DFT results

According to DD-RSH-CAM, a tungsten interstitial defect in Mg3CdTe4 (P-43m) (ordered phase of the alloy) has a distance from the W atom to its nearest neighbour, Te (charge +3) of 2.94 Å, a distance from the W atom to its nearest neighbour, Te (charge +2) of 2.92 Å, a distance from the W atom to its nearest neighbour, Te (charge +1) of 2.87 Å and a distance from the W atom to its nearest neighbour, Cd (charge 0) of 2.71 Å.